Simulation summary

With rVV10, we obtain for BaBi2O4 (space group C2/m) a lowest optical-branch frequency at the BZ center (negative for an imaginary mode) of 39.90 cm^-1.
With rVV10, we obtain for IBr (space group P21/c) (at 2 GPa) a length of lattice vector a of 11.73 Å, a b of 4.106 Å, a lattice parameter c of 12.76 Å, a mass density of 5.204 g/cc, a mean nearest-neighbour distance of 2.697 Å and a minimum distance from I to its nearest neighbors of 2.626 Å. Experiment gives IBr (Cmc21) at ambient pressure a density of 4.415 g/cm³ (273 K).